1. a free-standing (-111) film of 6 cation layers cut from monoclinic (P21/c) HfO2, bare, doped with 2 N for O and 1 O vacancy per 44 Å² cell, dopants in the middle layers: r2SCAN+rVV10 (remark: not checked against measurements) solution energy (taking up NH3 and giving off H2O) 3.405 eV per N, magnitude of the change on doping in the vacuum-level step 0.30 eV